an α-In2Se3-type monolayer of Al2Se2Te (Se-Al-Te-Al-Se from the bottom) (relaxed from a polar start, fourfold metal below and sixfold above) was studied in DFT-PBEsol (remark: not checked against measurements; another form is lower than the polar one), where its a equals 3.826 angstrom, its thickness measured from the bottom atomic plane to the top atomic plane equals 6.58 angstrom, its height of the middle anion above the metals' mean equals 0.392 angstrom, its P_2D (out of plane, positive upward) equals -13.61 pC/m and its step in the planar-averaged electrostatic potential, upper vacuum minus lower equals -1.538 V. a bilayer of H-MoSTe (Te-Mo-S from the bottom) on H-MoSTe (S-Mo-Te from the bottom) sliding from AbA BcB to AbA CaC stacking (stacking listed bottom to top, anions in uppercase) was studied in DFT (LDA) (remark: not checked against measurements), where its in-plane lattice constant held at the single-layer value equals 3.292 angstrom, its change in the electrostatic potential discontinuity, top-side minus bottom-side vacuum equals 48.7 mV, its switchable out-of-plane polarization P_2D (half the absolute change in dipole per area) equals 0.215 pC/m, its sliding energy barrier equals 16.34 meV per unit cell, its area-normalised energy barrier to interlayer sliding equals 1.741 meV/Å^2 and its maximum interfacial shear stress between the sliding layers equals 467 MPa. Within rev-vdW-DF2, an antiparallel bilayer of MgBr2 sliding from AbC AcB to AbC BaC stacking (sites lettered from the bottom, anions in capitals) (remark: not checked against measurements) is found to have an in-plane lattice constant held at the single-layer value of 3.833 angstrom, a change in the electrostatic potential discontinuity, top-side minus bottom-side vacuum of 3.5 mV, a switchable out-of-plane polarization P_2D (half the absolute change in dipole per area) of 0.016 pC/m, a 2D elastic stiffness constant C11 of the monolayer of 36.8 N/m and a 2D elastic stiffness constant C12 of the monolayer of 9.2 N/m. the SnSSe/PtSe2 heterobilayer (SnSSe on top, ordered Se-Sn-S from the bottom) under interlayer sliding from AbC AbC to AbC BcA stacking (stacking written from the bottom layer up, anion sites capitalized, lattice mismatch fully accommodated by strain) was studied in rev-vdW-DF2 (remark: not checked against measurements), where its a equals 3.734 angstrom, its change in the electrostatic potential discontinuity, top-side minus bottom-side vacuum equals -103.2 mV and its switchable out-of-plane polarization P_2D (half the absolute change in dipole per area) equals 0.457 pC/m. MoSe2, 5 layers, stacked AbA BcB CaC BcB AbA (stacking listed bottom to top, anions in uppercase) was studied in r²SCAN+rVV10, where its in-plane lattice constant held at the single-layer value equals 3.302 angstrom, its potential step ΔV (upper minus lower vacuum) equals 0.0 mV and its P_2D (out of plane, positive upward) equals 0.000 pC/m. Within optB86b-vdW, a bilayer of α-In2Se3-type Al2Se3, upper layer fourfold side up and lower layer fourfold side down, sliding from AbBcA BaCcB to AbBcA CbAaC stacking (stacking listed bottom to top, anions in uppercase) (remark: not checked against measurements) is found to have an in-plane lattice constant held at the single-layer value of 3.761 angstrom, a change in the electrostatic potential discontinuity, top-side minus bottom-side vacuum of -48.7 mV, a switchable out-of-plane polarization P_2D (half the absolute change in dipole per area) of 0.216 pC/m, a 2D elastic stiffness constant C11 of the monolayer of 99.7 N/m and a 2D elastic stiffness constant C12 of the monolayer of 30.5 N/m. Within optB86b-vdW, antiparallel bilayer CdI2-type ZnCl2, sliding AbC AcB → AbC BaC (stacking listed bottom to top, anions in uppercase) (remark: not checked against measurements) is found to have an in-plane lattice constant held at the single-layer value of 3.540 angstrom, a change in the electrostatic potential discontinuity, top-side minus bottom-side vacuum of -3.2 mV, a switchable out-of-plane polarization P_2D (half the absolute change in dipole per area) of 0.014 pC/m, a maximum interfacial shear stress between the sliding layers of 226 MPa, a 2D elastic stiffness constant C11 of the monolayer of 44.8 N/m and a 2D elastic stiffness constant C12 of the monolayer of 16.6 N/m. monolayer Al2SSe2 in the α-In2Se3 structure with atomic sequence Se–Al–S–Al–Se from bottom to top (polar starting point (bottom metal in tetrahedra, top metal in octahedra), relaxed) was studied in DFT-r2SCAN (remark: not checked against measurements), where its a equals 3.712 angstrom, its thickness measured from the bottom atomic plane to the top atomic plane equals 6.00 angstrom, its height of the middle anion above the metals' mean equals 0.341 angstrom, its P_2D (out of plane, positive upward) equals -18.27 pC/m and its step in the planar-averaged electrostatic potential, upper vacuum minus lower equals -2.063 V.